Crystal  Symmetry  System  Theory  Remark  Surface energy [J/m²]  experimental value
alpha-Ti  -  (11-20) face, slab thickness = 5.9 Å  PET-OMat-S (machine-learned potential)  -  1.83  Ti (P63/mmc): mean surface energy 1.7 J/m²
PbCdSSe  R3m  (11-20) face, slab thickness = 8.0 Å  PBE  doubtful: it includes the strain energy of another functional's geometry  0.07  -